{"compound": "monoclinic ZrO2", "space_group": "P21/c", "system": "C on O's site next to C on O's site, charge -1, spin 1/2, on the O site with 4 Zr at a mean 2.21 Å and the O site with 3 Zr at a mean 2.09 Å, about C1 symmetry, nucleus: Zr with 6 O at 2.03 to 2.51 Å and 1 C at 2.26 Å, 2.26 Å from the atom with the most spin", "method": "r2SCAN on HSE06 geometries", "remark": "hardly checked against measurements for such a metal; this charge is never the stable one; much of the isotropic part may be the PAW potential's error; the isotropic part is numerically unsure by about 3 MHz; the orbital term is left out, and may be large; the isotropic part lacks core polarization; in a test radical the isotropic part was over 25% off the all-electron value", "a_iso(⁹¹Zr) [MHz]": 25.8}